When gaseous ZnEt(OtBu) (name: (tert-butoxo)(ethyl)zinc) is calculated with ωB97M-V without VV10//ωB97X-D3(BJ), the dipole moment is 1.35 D.
When a free-standing Hf0.5Zr0.5O2 slab (parent phase: polar orthorhombic Pca21, orientation: (001), cation layers: 8) (polar axis c, Hf and Zr in alternate planes, with 2 × (O replaced by 2 F) on each face per 26 Å² cell, faces named by its polarization as cut) is calculated with HSE06 on r2SCAN+rVV10 geometries (remark: not checked against measurements; the film left that phase as it relaxed, and what it became depends on the search; rough, as the bare film leaves this phase), the reaction energy ΔEr of the pristine film with HF, releasing H2O, per O replaced by 2 F (negative if favourable) is -2.512 eV.
When the reaction Mo(C6H6)2 → C12H11Mo* + H* (by C-H scission, on the surface's metal atoms) at a full inhibitor layer of aniline (bound by aniline → C6H6N* + ½ H2; 4.5 per nm²) on clean TiN(100) (1.78 nm² cell, gas at 10 Pa) is calculated with transition-state theory on rev-vdW-DF2//r2SCAN+rVV10 (remark: not checked against measurements; a spectator ligand has slipped on or left its metal; a structure isn't fully relaxed; assumes that the H is carried off; other bonds change too; with estimated vibrations), the log10(r_net / s⁻¹) per site at 150 °C, competing reactions neglected is -45.1, the log10(r_net / s⁻¹) per site at 250 °C, competing reactions neglected is -36.5 and the log10(r_net / s⁻¹) per site at 350 °C, competing reactions neglected is -30.6.
We ran r2SCAN-D4/SMD//B3LYP-D4 on the aqueous cleavage of the Si-N bond of Si(NH2)3-NHSiH3 (a cluster model of silicon nitride) by HO2⁻ (keeping its O-O bond) (3 further explicit waters, etchant at 1 mol/L, associative path) (remark: this method missed its lab check) and found that its reactant-complex free energy at 25 °C, referenced to the free reactants is 4.6 kJ mol⁻¹, its relative Gibbs energy of TS1 (Si-O formation, 25 °C, separated reactants taken as zero) is 36.9 kJ mol⁻¹, its G_rel of the 1st intermediate (adduct, T = 25 °C, referenced to separated reactants) is 21.5 kJ mol⁻¹, its relative Gibbs energy of TS2 (hydrogen transfer, 25 °C, separated reactants as zero) is 43.1 kJ mol⁻¹, its G_rel of intermediate 2 (adduct, 25 °C, reference: reactants at infinite separation) is 47.8 kJ mol⁻¹ and its G_rel of the product complex (25 °C, reference: infinitely separated reactants) is -13.7 kJ mol⁻¹.
When tetragonal (P42/nmc) HfO2 with Ca on 3.12% of the cation sites and compensating vacancies on 1.56% of the O sites (clamped to the polar phase's (111) plane at +3% biaxial strain, in its own lowest orientation, one quasi-random Hf31CaO63 cell) is calculated with HSE06 on r2SCAN+rVV10 geometries (remark: the same calculation in r2SCAN+rVV10 missed its lab check; the tetragonal cell is distorted, and is tetragonal only on average), the energy relative to the polar orthorhombic Pca2_1 film is 18.4 meV per formula unit.
When a vacancy of N in free-standing monolayer ZrNCl (β) is calculated with HSE06 (remark: a carrier spreads over the cell; such sites, shapes and spins missed their lab check), the N_↑ − N_↓ (q = 0) is 1 μB.
When the F-transfer step from adsorbed SiFCH3 to the Ru(0001) surface, SiFCH3* → SiCH3* + F* is calculated with harmonic transition-state theory on r2SCAN+rVV10//rev-vdW-DF2 (remark: the same calculation in rev-vdW-DF2 missed its lab check on barriers), the log10 of the forward rate coefficient in s⁻¹ at 200 °C is 4.2, the log10 of the forward rate coefficient in s⁻¹ at 300 °C is 5.7, the log10 of the forward rate coefficient in s⁻¹ at 400 °C is 6.7 and the log10(k_rev/s⁻¹) at 300 °C, per site at unit coverages is 9.1.
When SiH3(NiPr2) adsorbed on hydroxylated rutile SnO2(110), with 4.7 terminal OH and 4.7 bridging OH per nm² (coverage 0.78 per nm², reacted: split into SiC6H16N (on O) and H (on O), 1 Si-H bond opened) is calculated with RPBE-D3//r2SCAN+rVV10 (remark: not checked against measurements; electrons probably enter the slab's conduction band, so it's sensitive to the cell and method; depends on the slab's thickness; other products may be lower), the energy of reactive adsorption from the gas phase, negative for exothermic adsorption is -1.45 eV.
We ran r2SCAN+rVV10 on the reaction Ru(EtCp)(NC4H4) → Ru(NC4H4)* + EtCp* (Ru(EtCp)(NC4H4) = (ethylcyclopentadienyl)(pyrrolyl)ruthenium) on hydroxylated monoclinic ZrO2 (-111) surface with a bridging OH density of 4.5 nm⁻² (1.33 nm² cell) and found that its length of the Ru-O bond created by the reaction, measured in the product is 2.00 angstrom and its length of the C-Zr bond created by the reaction, measured in the product is 2.53 angstrom.
We ran transition-state theory on rev-vdW-DF2//r2SCAN+rVV10 on tetrakis(dimethylamido)hafnium adsorbed on a full inhibitor layer of butyl(dimethylamino)dimethylsilane (bound by SiMe2(nBu)(NMe2) + H* → SiC6H15* + C2H7N; 2.1 per nm²), less one molecule per cell, on a-SiO2 with a surface OH coverage of 4.1 per nm² (1.45 nm² cell, gas at 10 Pa) (remark: not checked against measurements; one patch of a glass that a learned potential made; the slab has a lower form; with estimated vibrations) and found that its log10(equilibrium coverage) of the molecularly adsorbed species at 250 °C, as a fraction of sites and with reactions neglected is -6.3.
We ran RPBE//r2SCAN+rVV10 on the etch step *MoI3 + *I → MoI4(g) (the Mo is an adatom, and takes I from the terrace) on Mo(110) with 3.6 I per nm² on its terrace (1.12 nm² cell) (remark: not checked against measurements) and found that its E_act is 0.15 eV and its ETS − E_products(ads) is 0.22 eV.
We ran PBEsol on gold (Au) [Fm-3m] (in shear on (111) along [11-2], other stresses relaxed) (remark: so low a stress is rough, and there may be a later peak) and found that its Cauchy shear stress at 1.4% shear strain is 0.21 GPa, its Cauchy shear stress at 3.5% shear strain is 0.46 GPa, its Cauchy shear stress at 7% shear strain is 0.67 GPa, its Cauchy shear stress at 8.8% shear strain is 0.72 GPa, its Cauchy shear stress at 10.5% shear strain is 0.72 GPa and its Cauchy shear stress at 12.2% shear strain is 0.70 GPa.
When Mg-substituted m-phase ZrO2 (P21/c) with a Mg cation fraction of 3.12% and a compensating O-vacancy fraction of 1.56% (clamped to the polar phase's (111) plane at -1% biaxial strain, in its own lowest orientation, one quasi-random Zr31MgO63 cell) is calculated with r2SCAN+rVV10 (remark: the monoclinic phase is strongly distorted), the effective coordination number of magnesium is 4.8, the average first-shell bond length of Mg is 2.076 angstrom, the effective coordination number of zirconium is 6.3, the average first-shell bond length of Zr is 2.130 angstrom, the effective coordination number of oxygen is 3.2 and the average first-shell bond length of O is 2.132 angstrom.
When Co on Al's site in zinc-blende AlP [F-43m] (with the pure elements as reservoirs) is calculated with rev-vdW-DF2 with HSE06 band edges (remark: not checked against measurements), the energy of defect formation with the Fermi level at the gap centre is 2.54 eV and the lowest-formation-energy charge state at midgap is -1 e.
We ran r2SCAN+rVV10 on a short-circuited Ir(111)/Hf0.5Zr0.5O2(111)/Ir(111) capacitor with the film in the ferroelectric Pca2_1 phase (6 cation planes thick, ordered alloy, fcc Ir strained to fit the film, abrupt single-domain model, polarization counted from cubic fluorite) (remark: not checked against measurements) and found that its principal strain ε_min of the electrode constrained to the film lattice (negative if compressive) is -0.8 % and its maximum principal strain of the electrode matched to the film (tensile positive) is 1.8 %.
We ran HSE06 on r2SCAN geometries on an O atom (bonded to 2 Ga and 2 Zn; 3.14 Å from the defect) at an O vacancy holding one H (charge +1; as H on metal; the missing O was bonded to 2 Ga and 1 Zn; nearest metals Ga at 1.8 Å, Zn at 1.9 Å, Ga at 2.6 Å, Ga at 2.7 Å and Ga at 3.7 Å) in amorphous indium gallium zinc oxide with an atomic ratio of In:Ga:Zn = 2:1:1 (remark: such values missed their lab check; a learned potential made the glass) and found that its ¹⁷O quadrupolar coupling constant C_Q is -3.37 MHz.
When the gas-phase dissociative ionization e⁻ + AlCpH2 → AlCpH⁺ + H + 2 e⁻ is calculated with r2SCAN-D4//ωB97X-D3(BJ) (remark: not checked against measurements), the 0 K thermochemical threshold energy is 8.65 eV.
When the V + Tl system (two neutral atoms in free space) (lowest electronic state found, relative to the separate atoms) is calculated with scalar-relativistic r2SCAN (remark: not checked against measurements; r2SCAN's free V atom has a configuration that isn't the lowest in CCSD(T); lacks spin-orbit coupling, which matters here), the interatomic potential energy U(r) at r = 1 Å is 180.8 eV, the interatomic potential energy U(r) at r = 1.1 Å is 119.3 eV, the interatomic potential energy U(r) at r = 1.2 Å is 80.02 eV, the interatomic potential energy U(r) at r = 1.3 Å is 53.77 eV, the interatomic potential energy U(r) at r = 1.4 Å is 36.10 eV and the interatomic potential energy U(r) at r = 1.5 Å is 24.12 eV.
When C_i in bixbyite scandium oxide is calculated with r²SCAN, the Bader charge of the C atom in charge state +4 is 2.32 e, the Bader charge of the C atom in charge state +2 is 1.11 e, the Bader charge of the C atom in charge state +1 is 0.47 e and the Bader charge of the C atom in charge state 0 is -0.03 e.
When the second transition state in the aqueous cleavage of the Ga-O bond of Ga(OH)2(H2O)-OZn(OH)(H2O)2 (a cluster model of an oxide of In, Ga, Zn or Sn, such as IGZO or ITO) by HF with H3O⁺ (3 further explicit waters, etchant at 1 mol/L, its parts already together, a path on which the metal first binds the new group; at this point: Ga-O breaks and H transfer) is calculated with B3LYP-D4/C-PCM, the Ga(central)–O(leaving) bond length is 2.542 angstrom and the magnitude of the unstable-mode frequency is 165 cm⁻¹.
When Ga_Si-In_Si in diamond cubic silicon (charge -1, spin 1/2, about C3v symmetry, nucleus: Si with 4 Si at 2.35 to 2.36 Å, 3.65 Å from the atom with the most spin, mean of 3 alike) is calculated with HSE06 (remark: the isotropic part lacks core polarization), the isotropic hyperfine interaction with the ²⁹Si nucleus is -24.5 MHz and the ²⁹Si dipolar hyperfine coupling T (A∥ = a_iso + 2T) is -3.86 MHz.
When Al substituting for Si at the Σ9 (221)[1-10] symmetric tilt grain boundary in fluorite CoSi2 (one solute atom per 1.27 nm²) is calculated with PBEsol (remark: not checked against measurements), the Rice-Wang change in work of separation per solute atom, solute at its most stable site on either fracture surface (negative if embrittling) is 0.27 eV.
When the gas-phase reaction Si(CH2SiMe3)(NMe2)3 → Si(NMe2)3 + CH2SiMe3 is calculated with a collision-limit estimate on r2SCAN-D4//PBE0-D3(BJ) (remark: not checked against measurements), the upper limit of log10 k∞ (k∞ in s⁻¹) at 200 °C is -16.6, the upper limit of log10 k∞ (k∞ in s⁻¹) at 300 °C is -9.9 and the upper limit of log10 k∞ (k∞ in s⁻¹) at 400 °C is -5.1.
We ran transition-state theory on optB88-vdW//r2SCAN+rVV10 on the reaction [C4H7O2]* + MoO2Cl2 → Cl* + [C4H7O2]MoO2Cl* at a full inhibitor layer of butanoic acid (bound by nPrCOOH + OH* → C4H7O2* + H2O; 4.5 per nm²) on amorphous Al2O3 with 7.2 OH per nm² (1.11 nm² cell, gas at 10 Pa) (remark: not checked against measurements; an unconfirmed saddle; one patch of a glass that a learned potential made; the slab has a lower form; with estimated vibrations) and found that its lg(k/s⁻¹) for the reaction starting from the adsorbed state, 400 °C is 2.1.